DFT results

| Formula | Case | Functional | Remark | Bader charge of S (with the core hole, counting its charge) [e] | Adsorbate's gain of Bader electrons with the core hole (which overstates the charge transfer) |
|---|---|---|---|---|---|
| silanol-terminated SiO2 (α-cristobalite, (101) face) with 4.9 single ≡Si–OH sites per nm² | S atom (in C2H7NSSb; bonded to H and Sb) of the adsorbed product of the step O-Sb(NMe2)2* + H2S → O-Sb(NMe2)(SH)* + HNMe2 (earlier: Sb(NMe2)3 binds at O-H and loses NMe2 as HNMe2), areal coverage of 0.61 per square nanometer | r²SCAN on r²SCAN+rVV10 geometries | the product may have lower forms; less sure, as electrons probably drifted into a level that the hole pulls down | -0.23 | 0.14 |